Computed values

formula	case	method	remark	VBM of the upper half of the slab vs. vacuum [eV]	vacuum-referenced CBM projected on the upper half of the slab [eV]
initially bare hexagonal La$_{2}$O$_{3}$(0001) surface with 2 Cl in place of each of 1.7 O per nm²	1.20 nm² cell	r2SCAN+rVV10	-	-6.73	-2.73
OH-covered m-ZrO$_{2}$(001) with 7.5 nm⁻² bridge-bonded OH, after one-for-one F-for-OH exchange of 3.7 OH nm⁻²	1.07 nm² cell	r2SCAN+rVV10	-	-7.85	-3.42
initially bare α-Al2O3(1-102), after replacing 8.2 O per nm² by S	1.22 nm² cell	HSE06//r2SCAN+rVV10	a rebuilt layer, which a real surface needn't reach	-7.35	-3.27
initially bare Si(111), with adatoms and rest atoms (2×2), after adsorbing 10.4 F per nm²	1.53 nm² cell	HSE06//r2SCAN+rVV10	a rebuilt layer, which a real surface needn't reach; r2SCAN+rVV10 missed its lab check on level shifts	-6.99	-5.38